When a neutral copper-on-iridium antisite (Cu_{Ir}) in La2Ir2Cu intermetallic [C2/m, No. 12] (30-atom cell, chemical potentials of the pure elements) is calculated with GGA-PBEsol (remark: doubtful: it relaxed to a cell whose proportions differ from the given one's by over 8%), the formation energy is 0.9 eV. When a neutral cobalt-site vacancy (V_{Co}) in Nb4CoAs (niobium cobalt arsenide) [P4/mcc, No. 124] (24-atom cell, chemical potentials of the pure elements) is calculated with r²SCAN, the formation energy is 2.6 eV. We ran GGA-PBEsol on a neutral sulfur-site vacancy (V_{S}) (site 3 of 4) in Zn6S4SeTe [Cm, No. 8] (36-atom cell, chemical potentials of the pure elements) and found that its formation energy is 3.5 eV. When the neutral silver self-interstitial (Ag_{i}) in silver metaborate [C2/m, No. 12] (32-atom cell, chemical potentials of the pure elements) is calculated with WC (remark: doubtful: it includes the strain energy of another functional's geometry), the formation energy is 2.1 eV. When neutral interstitial hydrogen (H_{i}) in ScWF6 (scandium tungsten fluoride) [Fm-3m, No. 225] (32-atom cell, chemical potentials of the pure elements) is calculated with mBEEF (remark: doubtful: it includes the strain energy of another functional's geometry), the formation energy is 2.1 eV. When a neutral sulfur-site vacancy (V_{S}) (site 3 of 6) in Zn7S6Te [R3m, No. 160] (42-atom cell, chemical potentials of the pure elements) is calculated with r²SCAN+D3(BJ)-ATM+SOC (remark: doubtful: it includes the strain energy of another functional's geometry), the formation energy is 4.4 eV. We ran r²SCAN on a neutral magnesium-site vacancy (V_{Mg}) (site 2 of 2) in Mg2IrInO6 (magnesium iridium indium oxide) [R3, No. 146] (40-atom cell, chemical potentials of the pure elements) (remark: not the ground state; doubtful) and found that its formation energy is 6.0 eV. We ran PET-OMat-S (machine-learned potential) on a neutral scandium-site vacancy (V_{Sc}) (next to 12 Cu, 1 Pd and 3 Sc) in Sc3PdCu8 intermetallic [P3m1, No. 156] (36-atom cell, chemical potentials of the pure elements) and found that its formation energy is 2.2 eV.